## monoclinic HfO2, fluorine–lanthanum defect pair (F_O–La_Hf), lowest-energy configuration for each charge state
HSE06 hybrid DFT results
remark: the supercell may bias an open shell's anisotropy; not checked against measurements
slope of defect formation energy vs. (001) biaxial tensile strain, charge state +1, Fermi level at VBM: -188 meV/%
linear coefficient of E_f(ε) for uniaxial stress in the [100] direction, ε > 0 in tension, charge state +1, εF at the VBM: -20 meV/%

## corundum (Al2O3), fluorine–zirconium defect pair (F_O–Zr_Al), lowest-energy configuration for each charge state
HSE06 hybrid DFT results
remark: the supercell may bias an open shell's anisotropy; not checked against measurements
slope of defect formation energy vs. (001) biaxial tensile strain, charge state -1, Fermi level at VBM: -564 meV/%
dE_f/dε for uniaxial stress ∥ [100] (ε > 0 in tension, q = -1, EF = E_VBM, min. over orientations): -252 meV/%
upper limit over orientations of the formation energy vs. tensile strain slope, uniaxial stress along [100], charge -1, Fermi energy at the valence band edge: -120 meV/%